Calculated properties

* hexagonal La₂O₃ in P-3m1, Mn_La center, net spin 3 μB at charge +1 and 4 μB at charge 0, in a metastable form at charge 0: DD-r2SCAN + one-dimensional multiphonon theory with HSE06 coupling (remark: one charge is never the lowest (negative U); the host also self-traps holes; from an extrapolated curve; such values missed their lab check badly, and real capture can be far faster) direct nonradiative multiphonon hole capture cross section at room temperature, initial charge state 0 3.6e-16 cm²
* low-density a-InGaZnO₄ (ρ = 5.24 g/cm³), O atom (bonded to 2 In and 1 Ga at 1.80 to 2.11 Å), defect-free, quenched sample 1: r2SCAN with semicore states (remark: such values missed their lab check; a learned potential made the glass) electric quadrupole coupling constant C_Q of the O-17 nucleus 5.21 MHz
* monoclinic ordered Hf₀.₅Zr₀.₅O₂ in Pc, C_O center, polar orthorhombic phase, Hf and Zr in alternate (001) planes, charge -1, spin 1/2, on the O site with 2 Hf and 2 Zr at a mean 2.19 Å, about C1 symmetry, nucleus: Zr with 6 O at 2.04 to 2.32 Å and 1 C at 2.19 Å, 2.19 Å from the atom with the most spin: r2SCAN on HSE06 geometries (remark: this charge is never the stable one; the isotropic part is numerically unsure by about 3 MHz; the isotropic part lacks core polarization; in a test radical the isotropic part was over 25% off the all-electron value) isotropic hyperfine parameter a for zirconium-91 -39.2 MHz
* BH₃* → BH₂* + H* on Mo(110) precovered with 10.7 O/nm², 1.12 nm² cell: harmonic transition-state theory on r2SCAN+rVV10//rev-vdW-DF2 (remark: the same calculation in rev-vdW-DF2 missed its lab check on clean surfaces' barriers; the layer has a lower arrangement that the search missed; the barrier may be far too high, as the path may not begin at the reactant's lowest pose; the layer rearranges into a higher form than its reference, and a lower one may exist; the barrier may be too low, as DFT didn't follow the whole path) log10 k_f(200 °C) in s⁻¹ 5.1, log10 k_f(300 °C) in s⁻¹ 6.5, log10 k_f(400 °C) in s⁻¹ 7.4
* S solute atom in the Σ9 (221)/[1-10] symmetric tilt GB of face-centred cubic Ag, substituting for Ag 1.8 Å from the boundary plane, one solute atom per 0.76 nm²: r2SCAN (remark: this method missed its lab check) segregation energy relative to a substitutional site in bulk Ag (negative = favorable segregation) -0.12 eV
* dissociation of adsorbed Al(C₂H₅)₃Cl into adsorbed Al(C₂H₅)₃ and Cl on the Al/Ni-terminated NiAl(110) surface: optB88-vdW//rev-vdW-DF2 (remark: the same calculation in rev-vdW-DF2 missed its lab check; only an estimate, as no saddle converged) reaction barrier measured from the adsorbed reactant 0.44 eV
* gas-phase reaction [ScH3]2 → 2 ScH3: CCSD(T)//PBE0-D3(BJ) (remark: not checked against measurements) dissociation enthalpy (T = 298 K) 264.6 kJ mol⁻¹
* gaseous HfCp, name: (cyclopentadienyl)hafnium: ωB97M-V//ωB97X-D3(BJ) multiplicity of the most stable spin state 2
* reaction Rh(CO)* → Rh* + CO* on Rh(111) precovered with 9.9 AlCl per nm², 1.01 nm² cell: r2SCAN+rVV10//rev-vdW-DF2 (remark: this method puts whole depositions too far uphill; the surface itself rearranges; the layer rearranges into a higher form than its reference, and a lower one may exist; an adsorbed state may be short-lived; the slab's lower magnetic state isn't used) surface reaction energy ΔE, each adsorbate in its own cell 0.24 eV
* CF₂O* on Ru(0001): detailed balance with unit sticking on rev-vdW-DF2 (remark: this method missed its lab check on binding energies; some starts fell apart, so it may be short-lived) log10(k_des/s⁻¹) at 200 °C 8.1, log10(k_des/s⁻¹) at 300 °C 9.6, log10(k_des/s⁻¹) at 400 °C 10.7
* reaction Ni(CH3CH(CH3)NCHCHNC(CH3)CH3)(iPr-dad)* → Ni(iPr-dad)* + CH3CH(CH3)NCHCHNC(CH3)CH3* on Ni/Si-terminated NiSi(111), iPr-dad: 1,4-diisopropyl-1,4-diazabutadiene: r2SCAN+rVV10//rev-vdW-DF2 (remark: the same calculation in rev-vdW-DF2 missed its lab check; close to its periodic image, so may depend on the cell's size; the barrier may be far too high, as the path may not begin at the reactant's lowest pose; no saddle was found on the path) proposed-path barrier height above the adsorbed initial state 0.66 eV
* gaseous WI⁻, quintet, anion of: tungsten monoiodide: B2GP-PLYP-D3(BJ)//ωB97X-D3(BJ) (remark: a ground state's spin is unsure) septet electronic energy relative to the quintet 0.13 eV
* single Mo atom on free-standing monolayer 1H-MoTe₂ with one Te of the top layer substituted by O: rev-vdW-DF2 on r2SCAN+rVV10 geometries (remark: the same calculation in r2SCAN+rVV10 missed its lab check) E_b at the lowest-energy site, relative to the free atom (positive = bound) 4.61 eV, energy at the top of the pass-through barrier, relative to the atom far from the sheet -0.65 eV, ΔE at the most stable site, relative to an adatom on the defect-free sheet -3.43 eV, energy change from an adatom on the pristine sheet to the transition state for crossing the sheet 0.53 eV
* Cu (111), bare, reaction [C5HF6O2]* + HfCp(NMe2)3 → NMe2* + [C5HF6O2]Hf(C5H5)(NMe2)2* (HfCp(NMe2)3 = (cyclopentadienyl)tris(dimethylamido)hafnium) at a full inhibitor layer of hexafluoroacetylacetone (enol) (bound by Hhfac → C5HO2F6* + ½ H2; 2.7 per nm²), less one molecule per cell,, 1.48 nm² cell: r2SCAN+rVV10 reacting Hf-O distance at the transition state 2.04 angstrom, reacting Hf-N distance at the transition state 3.89 angstrom, reacting N-Cu distance at the transition state 1.90 angstrom
* amorphous SiO₂ with a surface OH density of 4.1 nm⁻², Hf atom (in C12H33HfN4; bonded to 4 N, and to 2 O of the surface) of reacted Hf(NEtMe)4 (turned into C12H33HfN4 (with H from the slab, on O)), coverage 0.69 per nm²: HSE06 ΔSCF on r2SCAN+rVV10 geometries (remark: not checked against measurements; one small patch, and a learned potential made the glass; the surface is metastable, as it has a lower form; other products may be lower; less sure for a transition metal in a compound) Hf 4f7/2 binding energy shift relative to Hf bonded to 4 N in gas-phase Hf(NEtMe)4 0.14 eV
* the reaction SiClN(CH3)2* → SiN(CH3)2* + Cl* on Co/Si-terminated CoSi(100): optB88-vdW//rev-vdW-DF2 (remark: not checked against measurements) surface reaction energy ΔE, each adsorbate in its own cell 0.38 eV
* c-BAs, Si_As center, in its lowest form at each charge: DD-r2SCAN (remark: not checked against measurements) triply degenerate eigenvalue of the elastic dipole tensor (q = -1, E_F = E_v, > 0 for dilatation of the crystal) -1.9 eV
* amorphous indium gallium zinc oxide with an atomic ratio of In:Ga:Zn = 1:1:2, H atom (neighbours In at 1.71 Å (which has 4 O), Zn at 1.84 Å (3 O); nearest O at 2.58 and 2.58 Å; H at 2.23 Å) at an O vacancy holding two H (charge 0; as two H on metals; the missing O was bonded to 2 In and 2 Zn; nearest metals Zn at 2.1 Å, Zn at 2.2 Å, In at 2.2 Å, In at 2.5 Å and Zn at 3.5 Å): r2SCAN (remark: such values missed their lab check, which had only other elements; a learned potential made the glass) ²H quadrupole coupling C_Q (eQV_zz/h) 0.087 MHz, quadrupolar asymmetry 0.07
* the reaction Ta((CH3)3CNH)(NH)* → Ta(NH)* + (CH3)3CNH* on N-terminated ε-TaN(10-11): r2SCAN+rVV10//rev-vdW-DF2 (remark: this method puts whole depositions too far uphill) surface reaction energy ΔE, each adsorbate in its own cell 0.02 eV
* electron-impact cracking of RuF(CO)₄ gas to Ru(CO)₄⁺ + F + 2e⁻: B2GP-PLYP-D3(BJ)//ωB97X-D3(BJ) (remark: not checked against measurements) 0 K thermochemical threshold energy 10.99 eV
* OH-terminated amorphous Al₂O₃ (7.2 OH nm⁻²), reaction O-H* + MoO2Cl2 → O-MoO2Cl* + HCl at a full inhibitor layer of 1,2-ethanedithiol (bound by ethanedithiol + OH* → C2H5S2* + H2O; 2.7 per nm²), 1.11 nm² cell: r2SCAN+rVV10 (remark: one patch of a glass that a learned potential made; the slab has a lower form) reacting H-Cl distance at the transition state 1.42 angstrom, reacting Mo-O distance at the transition state 1.92 angstrom, reacting O-H distance at the transition state 1.46 angstrom, reacting Mo-Cl distance at the transition state 2.74 angstrom
* Al₀.₇₅Sc₀.₂₅N in the flat-layer P6_3/mmc-type hexagonal structure (planarity imposed), cation sites 18.8% occupied by Si and 6.25% vacant for charge neutrality, stress-free, one quasi-random Al24Sc12Si9N48 cell: r2SCAN+rVV10 (remark: not checked against measurements) relative energy (wurtzite phase = 0) 128.6 meV per formula unit
* tetragonal (P42/nmc) HfO2 with Sc on 6.25% of the cation sites and compensating vacancies on 1.56% of the O sites, clamped to the polar phase's (111) plane at +1% biaxial strain, in its own lowest orientation, one quasi-random Hf30Sc2O63 cell: r2SCAN+rVV10 (remark: the tetragonal cell is distorted, and is tetragonal only on average) average volume per cation 33.14 Å^3, mean of the two in-plane normal stresses (positive in tension) -0.1 GPa
* Si, Taᵢ center, charge +1, spin 1, about C3v symmetry, nucleus: Si with 4 Si at 2.35 to 2.44 Å and 1 Ta at 2.75 Å, 2.75 Å from the atom with the most spin, mean of 3 alike: PBEsol on HSE06 geometries (remark: the ground state is unsure; sensitive to the k-mesh) Voronoi spin population of the atom 0.094 electrons
* Pd2Sn in Pnma, r2SCAN structure, axes b < a < c: r2SCAN resistivity–mean free path product for transport along a, constant-λ approximation 13.8 ×10⁻¹⁶ Ω m², ρ₀λ product along b (constant mean free path approximation) 12.0 ×10⁻¹⁶ Ω m², (ρ₀λ)_c, constant mean free path 17.8 ×10⁻¹⁶ Ω m², ρλ product (constant mean free path, from the direction-averaged conductivity) 14.1 ×10⁻¹⁶ Ω m²
* nitrogen atom replacing oxygen in a free-standing BiOCl monolayer: r2SCAN+rVV10 (remark: one charge is never the lowest in HSE06 (negative U); such values missed their lab check) charge-state transition level (-/0) referenced to the VBM 0.44 eV, charge-state transition level (-/0) under the CBM 2.75 eV, (0/-1) transition level referenced to vacuum -7.27 eV
* isomerization of the cyclic adsorbate cyclo[CCCH₂CH₂CH(O)CCHCH₂]* to ring-opened CCHCH₂CCCH₂CH₂CHO* on Ir(211): harmonic transition-state theory on r2SCAN+rVV10//rev-vdW-DF2 (remark: the same calculation in rev-vdW-DF2 missed its lab check on barriers) log10 k_f(200 °C) in s⁻¹ 5.0, log10 k_f(300 °C) in s⁻¹ 6.6, log10 k_f(400 °C) in s⁻¹ 7.7, log10 k_b(300 °C) in s⁻¹, backward reaction -0.6
* Pd + Cs system (two neutral atoms in free space), lowest electronic state found, relative to the separate atoms: scalar-relativistic MP2 (remark: not checked against measurements) potential energy of interaction with the atoms 0.45 Å apart 4669.9 eV, potential energy of interaction with the atoms 0.5 Å apart 3466.2 eV, potential energy of interaction with the atoms 0.6 Å apart 1961.4 eV, potential energy of interaction with the atoms 0.9 Å apart 448.6 eV, potential energy of interaction with the atoms 1 Å apart 282.1 eV, potential energy of interaction with the atoms 1.1 Å apart 177.0 eV
* the gas-phase dissociation PhNMe2 → Ph + NMe2, parent molecule: N,N-dimethylaniline: r2SCAN-D4//ωB97X-D3(BJ) (remark: not checked against measurements) bond dissociation energy at 0 K 3.65 eV
* interstitial C at the coincidence interface of Si-terminated NiSi2(111) with Ta-terminated WC-type TaN(0001), one solute atom per 0.88 nm², matched at 7:12 surface cells, rotated by 10.9°, TaN strained by -1% and -1%: r2SCAN (remark: not checked against measurements; an idealized interface, with no sites tried inside the TaN) E_seg,min (bulk interstitial reference in NiSi₂, negative = bound) -2.72 eV
* Ni + Sr system (two neutral atoms in free space), lowest electronic state found, classical scattering by the repulsive part of the potential, by centre-of-mass energy: scalar-relativistic PBE0 (remark: not checked against measurements) diffusion cross-section Q⁽¹⁾ at E = 100 eV 3.68 Å², diffusion cross-section Q⁽¹⁾ at E = 300 eV 2.36 Å², diffusion cross-section Q⁽¹⁾ at E = 1000 eV 1.35 Å², diffusion cross-section Q⁽¹⁾ at E = 3000 eV 0.703 Å²
* OH-terminated amorphous TiO₂ (4.1 OH nm⁻²), reaction O-H* + Ru(EtCp)2 → O-Ru(EtCp)* + EtCpH (Ru(EtCp)2 = bis(ethylcyclopentadienyl)ruthenium) at a full inhibitor layer of aniline (bound by aniline + OH* → C6H6N* + H2O; 2.7 per nm²), less one molecule per cell,, 1.46 nm² cell: optB88-vdW//r2SCAN+rVV10 (remark: not checked against measurements; one patch of a glass that a learned potential made; the separated products may be too high) energy of the separated products relative to the separated reactants 0.36 eV